Computed values

PBEsol on r²SCAN+rVV10 geometries run on freestanding (111)-oriented ZrO₂ thin film 5 cation layers thick, cut from the ferroelectric orthorhombic Pca2_1 phase, polar c direction, ε_∥ = -1.5% (biaxial), both faces bare (remark: not checked against measurements; includes the effect of the field from its faces' net charge) finished: excess energy per surface area (mean of both faces, relative to the equally strained crystal) = 1.252 J/m², energy relative to the bulk monoclinic (P21/c) phase without strain = 410.8 meV per cation
r²SCAN+rVV10 run on rutile-type TiO₂ with 1 substitutional Gd on the Ti sublattice and 1 interstitial H per 8-formula-unit cell, most stable arrangement identified, P1 cell fully relaxed at 0 GPa (remark: not checked against measurements) finished: mean bond length of Ti = 1.933 Å, shortest bond of Ti = 1.831 Å, effective coordination number of Ti = 5.3, largest displacement of Ti from its ideal site = 0.31 Å, mean bond length of Gd = 2.237 Å, shortest bond of Gd = 2.193 Å